Simulation summary

Calculations on Cu4P (space group I4/m) (on the lattice of Cu4As) with PBEsol yield a lowest optical phonon at the zone centre (negative if imaginary) of 54.11 cm⁻¹. With mBEEF, we obtain for ZrPd2Zn3 (space group P4mm) (on the lattice of TiPd2Zn3) a density of states within about 0.2 eV of the Fermi level of 0.577 states/eV per atom. Calculations on Hg6Se5Te (space group P3m1) with r2SCAN yield a density of 7.818 g/cm³, a mean distance to the nearest neighbour of 2.692 Å, a lattice constant a of 4.416 Å, a lattice constant c of 21.70 Å and a mean distance from the Hg site to its 4 nearest neighbours of 2.709 Å. Calculations on CsKH2S2 (space group Pm) with AM05 yield a calculated smallest direct gap of 3.059 eV.